free-standing wz-AlN(101̄0) (bulk space group P6_3mc, thickness of 6 cation layers), 1 In_Al in a bare 3×2 cell of 92 Å², dopants in the first cation layer / r2SCAN+rVV10 (remark: this method missed its lab check) / In segregation energy relative to the film centre, negative when favourable: -0.726 eV per In
free-standing (001) slab of polar orthorhombic (Pca21) ZrO₂ with 6 cation layers, c-axis polarization, 1×2 cell (53 Å²) containing 1 O vacancy and 2 In in place of Zr, the dopants in the outermost cation plane on the P− side, with 2 OH⁻ adsorbed on P+ and 2 H⁺ on P− / r2SCAN on r2SCAN+rVV10 geometries (remark: the same calculation in r2SCAN+rVV10 missed its lab check; includes a rearrangement of a face with the dopants in the middle) / In segregation energy relative to the film centre, negative when favourable: -0.310 eV per In